| Formula | Symmetry | Theory | Result |
|---|---|---|---|
| Ni5(TeO3)4Br2 | C2/c | r2SCAN+U+rVV10 | DOS effective mass m*_DOS (holes) 3.1 m₀; hole effective density of states (Nv) at 300 K 1.4e+20 per cm³; separation of the two highest valence bands in the VBM spin channel 0.01 eV |
| SiTe | Cm | r2SCAN+rVV10 | DOS effective mass m*_DOS (holes) 1.6 m₀; hole effective density of states (Nv) at 300 K 5.2e+19 per cm³; E(VB) − E(VB−1) 0.55 eV |
| C13H11CdNO7 | P-1 | r2SCAN+rVV10 | DOS effective mass m*_DOS (holes) 9.0 m₀; hole effective density of states (Nv) at 300 K 6.8e+20 per cm³; E(VB) − E(VB−1) 0.05 eV |
| C6H8BKN4 | Cmc2_1 | r2SCAN+rVV10 | DOS effective mass m*_DOS (holes) 15 m₀; hole effective density of states (Nv) at 300 K 1.5e+21 per cm³; E(VB) − E(VB−1) 0.00 eV |
| Ca(SH)Cl | C2/m | r2SCAN+rVV10 | DOS effective mass m*_DOS (holes) 6.7 m₀; hole effective density of states (Nv) at 300 K 4.3e+20 per cm³; E(VB) − E(VB−1) 0.43 eV |
| Y(SH)2Cl | P2_1/m | r2SCAN+rVV10 | DOS effective mass m*_DOS (holes) 1.9 m₀; hole effective density of states (Nv) at 300 K 6.7e+19 per cm³; E(VB) − E(VB−1) 0.35 eV |
| ordered Zr0.5Ti0.5S3 | Pm | r2SCAN+rVV10 | DOS effective mass m*_DOS (holes) 1.7 m₀; hole effective density of states (Nv) at 300 K 5.7e+19 per cm³; E(VB) − E(VB−1) 0.05 eV |
| K2(NH3)H2 | Cm | r2SCAN+rVV10 | DOS effective mass m*_DOS (holes) 4.2 m₀; hole effective density of states (Nv) at 300 K 2.2e+20 per cm³; E(VB) − E(VB−1) 0.18 eV |